Simulation summary

| Compound | Case | Theory | Remark | Isotropic ²⁵Mg hyperfine coupling a [MHz] | Axial ²⁵Mg hyperfine coupling b (A∥ = a + 2b) [MHz] |
|---|---|---|---|---|---|
| periclase (magnesia) | (V_Mg + Al_Mg) complex, charge 0, spin 1/2, about Cs symmetry, nucleus: Mg with 6 O at 2.00 to 2.22 Å, 2.22 Å from the atom with the most spin | PBEsol on HSE06 geometries | HSE06, which gave the structure, may spread the hole too far; its structure isn't quite that of the measured centre; the isotropic part lacks core polarization | 2.61 | -0.50 |